{"formula": "β-Si3N4(0001) with 6.0 NH2 and 6.0 NH per nm²", "case": "surface N atom (bonded to 2 H and Si, and to Mg of the adsorbate; donating an H bond to N; 0.1 Å above the adsorbate-free surface's top heavy atom) beside intact adsorbed MgCp2, coverage 0.67 per nm²", "xc": "HSE06 ΔSCF on r²SCAN+rVV10 geometries", "remark": "its lab check passed, but had no case like this; partly dissociated, with a bond stretched by over 18%", "core-level N 1s binding energy (from the vacuum level of the adsorbate-free surface, calibrated to one measured line) [eV]": 402.48, "core-level N 1s binding-energy shift (relative to the substrate's own line) [eV]": 2.05}
{"formula": "α-cristobalite SiO2(101) with 4.9 single silanols per nm²", "case": "N atom (in C16H36MgN4; bonded to H and 2 C; donating an H bond to O; one of 2 alike) of reacted bis(N,N'-diisopropylacetamidinato)magnesium (turned into C16H36MgN4 (with H2 from the slab, on O)), coverage 0.61 per nm²", "xc": "PBEsol ΔSCF on r²SCAN+rVV10 geometries", "remark": "its lab check passed, but had no case like this; other products may be lower", "core-level N 1s binding energy (from the vacuum level of the adsorbate-free surface, calibrated to one measured line) [eV]": 404.98}
{"formula": "bare AlN(10-10)", "case": "surface N atom (bonded to 4 Al; 0.1 Å below the adsorbate-free surface's top heavy atom; one of 2 alike) beside reacted WF6 (split into F4W (on Al and N) and 2 × F (on Al)), coverage 1.08 per nm²", "xc": "HSE06 ΔSCF on r²SCAN+rVV10 geometries", "remark": "its lab check passed, but had no case like this; other products may be lower", "core-level N 1s binding energy (from the vacuum level of the adsorbate-free surface, calibrated to one measured line) [eV]": 400.93, "core-level N 1s binding-energy shift (relative to the substrate's own line) [eV]": -0.19}
{"formula": "hydroxylated monoclinic HfO2(-111), with 2.3 terminal OH and 2.3 bridging OH per nm²", "case": "N atom (bonded to 2 C and Zr; accepting an H bond from O; one of 2 alike) of intact adsorbed ZrCp(NMe2)3, coverage 0.76 per nm²", "xc": "r²SCAN ΔSCF on r²SCAN+rVV10 geometries", "remark": "its lab check passed, but had no case like this", "core-level N 1s binding energy (from the vacuum level of the adsorbate-free surface, calibrated to one measured line) [eV]": 403.11}